Simulation summary

Within DFT (PBE), ordered In0.2Al0.8P0.5Sb0.5 (Cm) (+1.5% uniaxial strain along [010]) is found to have an electron effective mass m* of 0.14 m_e.
ordered Zr0.5Ti0.5O2 (I-4m2) was studied in WC, where its electron effective mass m* equals 0.72 m_e.
Experimentally, unstrained SiC (4H, P63mc) has an electron mass of 0.36 m_e (300 K). Within DFT-LDA, 4H-SiC (P63mc) (+2% biaxial strain in the (0001) plane) (remark: doubtful: the result may have an error that comes from the set-up or the analysis) is found to have an electron effective mass m* of 0.34 m_e.
Within DFT (PBEsol), ordered Sc0.5In0.5N (C2/m) is found to have an electron effective mass m* of 0.44 m_e.
Within r²SCAN+rVV10, Al6Te2Se3S (Cm) (remark: doubtful) is found to have an electron effective mass m* of 0.48 m_e.
Within DFT (PBEsol), ordered Ga0.4Al0.6Sb0.2As0.8 (I-4m2) is found to have an electron effective mass m* of 0.08 m_e.
Within PBE+D3(BJ), ordered In0.5Ga0.5S0.25Se0.75 (P3m1) (-1.2% biaxial strain in the (0001) plane) is found to have an electron effective mass m* of 0.12 m_e.
Within DFT (PBEsol), Na3Li2F5 (R-3m) (+3% uniaxial strain along [0001]) is found to have an electron effective mass m* of 0.67 m_e.
Within DFT (PBEsol), ordered LiTa0.5Nb0.5O3 (C2/m) (+2.4% uniaxial strain along [100], other dimensions held) (remark: doubtful) is found to have an electron effective mass m* of 4.03 m_e.
Within DFT (PBE), HfWO5 (Pmn21) is found to have an electron effective mass m* of 0.76 m_e.
beta-SbO2 (+1.6% uniaxial strain along [001], other dimensions held) was studied in PBEsol+D3(BJ), where its electron effective mass m* equals 0.77 m_e.
Within mBJ, ScCu2AlO4 (P-3m1) is found to have an electron effective mass m* of 0.68 m_e.
Li2CdZnP2 (R3m) (-4.5% uniaxial strain along [1-100], other dimensions held) was studied in PBE+D3, where its electron effective mass m* equals 0.11 m_e.
Within DFT (PBEsol), Ga2AlPAs2 (Pm) (+1% biaxial strain in the (001) plane) is found to have an electron effective mass m* of 0.16 m_e.
Within DFT (PBEsol), CdHgZnS3 (P3m1) is found to have an electron effective mass m* of 0.08 m_e.
Within DFT (PBEsol), Li2CdSnS4 (Pmn21) is found to have an electron effective mass m* of 0.26 m_e.